DFT results

r²SCAN+rVV10 predicts that CrP₂Se₆ [R3] (at 600 K) has a frequency at 50% cumulative lattice thermal conductivity of 35 cm-1 and a frequency at 90% cumulative lattice thermal conductivity of 92 cm-1.